BiSAt in P21/m / HSE03 / calculated smallest direct gap: 2.121 eV
TaNiSi in No. 216, at p = 15 GPa / DFT (r2SCAN) / density of states within about 0.2 eV of the Fermi level: 0.661 states/eV per atom / mean Fermi velocity: 4.176 10⁵ m/s / Drude plasma energy (mean over directions): 5.001 eV / resistivity times mean free path, ρλ (mean over directions): 8.933 10⁻¹⁶ Ω m²
ScCo2Ag in No. 123 / hybrid DFT (HSE06) (remark: doubtful: it relaxed to a cell whose proportions differ from the given one's by over 8%) / magnetic moment: 0.70 μB per atom
CuVO3 in No. 63 / DFT (LDA) / volume: 13.3 Å³ per atom
Mg2CdHgSe4 in No. 6, +1% biaxial strain parallel to (100) / GLLB-SC / calculated smallest direct gap: 1.890 eV
indium(I) selenide in No. 12 / DFT-PBEsol / density of states within about 0.2 eV of the Fermi level: 0.227 states/eV per atom
Li2Ca2SbBi in No. 187 / hybrid DFT (HSE06) / formation energy: -0.97 eV per atom
InB4NAs4 in R3m / SG4 / volume: 14.0 Å³ per atom